{"formula": "tetragonal Pd2Si(112) surface", "sg": "I4/mmm", "xc": "DFT (r2SCAN)", "surface energy [J/m²]": 1.26}
{"formula": "rhombohedral Sc2S(10-17) surface", "sg": "R-3m", "xc": "r2SCAN+rVV10", "surface energy [J/m²]": 1.28}
{"formula": "AsTeSe4", "sg": "C2/m", "case": "(001) surface", "xc": "r2SCAN+D3", "surface energy [J/m²]": 0.25}
{"formula": "KLi2BN2", "sg": "I4/mmm", "case": "(101) surface", "xc": "DFT (r2SCAN)", "remark": "may be polar", "surface energy [J/m²]": 0.90}
{"formula": "hexagonal Ga3CuTa2(11-20) surface", "sg": "P63/mmc", "xc": "DFT (r2SCAN)", "surface energy [J/m²]": 1.72}
{"formula": "tetragonal GaAu6Cu2(301) surface", "sg": "P42/mnm", "xc": "DFT (r2SCAN)", "surface energy [J/m²]": 0.93}
{"formula": "orthorhombic IrMo2B2(221) surface", "sg": "Pnnm", "xc": "DFT (r2SCAN)", "surface energy [J/m²]": 2.49}
{"formula": "monoclinic Ag4In3SbSe8O32(20-1) surface", "sg": "C2/m", "xc": "DFT (r2SCAN)", "remark": "may be polar", "surface energy [J/m²]": 0.66}
{"formula": "tetragonal SnIn2CdN4(111) surface", "sg": "I-42m", "xc": "DFT (r2SCAN)", "surface energy [J/m²]": 1.78}
{"formula": "monoclinic Bi4Cs5(20-1) surface", "sg": "C2/m", "xc": "r2SCAN+rVV10", "remark": "perhaps lowered by a distortion", "surface energy [J/m²]": 0.25}
{"formula": "tetragonal Al12Ca(001) surface", "sg": "I4/mmm", "xc": "DFT (r2SCAN)", "surface energy [J/m²]": 0.87}
{"formula": "rhombohedral Ga5Cu12Dy2(02-21) surface", "sg": "R-3m", "xc": "DFT (r2SCAN)", "surface energy [J/m²]": 1.41}
{"formula": "orthorhombic AlFeHf(010) surface", "sg": "Cmcm", "xc": "DFT (r2SCAN)", "surface energy [J/m²]": 2.11}
{"formula": "orthorhombic TaY3N4(201) surface", "sg": "Cmmm", "xc": "DFT (r2SCAN)", "surface energy [J/m²]": 1.16}
{"formula": "monoclinic Al4CaSrO8(011) surface", "sg": "P21", "xc": "DFT (r2SCAN)", "surface energy [J/m²]": 1.49}
{"formula": "Ru16AuSi15", "sg": "Fm-3m", "case": "(111) surface", "xc": "DFT (r2SCAN)", "surface energy [J/m²]": 2.01}